{"compound": "a-InGaZnO4 (cooled at 270 K/ps) with interstitial O", "system": "site giving a peroxo group in the 0 state, bound through one O to two Zn at 1.91 and 1.98 Å and through the other to Ga at 1.91 Å and Zn at 2.16 Å", "method": "DD-PBE0", "remark": "a learned potential made the glass; not checked against measurements, and a related check on crystals missed; a single hole may be bound too weakly; one site in one model", "E_c − ε(0/1-) [eV]": 1.07, "E_c − ε(1-/2-) [eV]": 1.88, "ε(0/1-) − E_v [eV]": 2.54, "ε(1-/2-) − E_v [eV]": 1.73}
{"compound": "Nd-doped zinc-blende AlN (25% of cations replaced)", "system": "unstressed, disorder represented by a single Al36Nd12N48 quasirandom cell", "method": "r²SCAN+rVV10", "crystal volume per cation-sublattice site [Å3]": 24.76}